First-principles data

Within r²SCAN, an In atom (bonded to 5 O at 2.04 to 2.34 Å) in InGaZnO₄ (amorphous, quench rate = 270 K/ps) (defect-free, quenched sample 5) (remark: such values missed their lab check, which had only other elements; a learned potential made the glass; the sign means little, as η is near 1) is found to have a C_Q(¹¹⁵In) of -291 MHz and a quadrupolar asymmetry parameter ηQ of 0.90.